First-principles data

SrZnC2O6 [P-4n2] by r2SCAN, of the electrons alone → refractive index 1.604, optical birefringence 0.199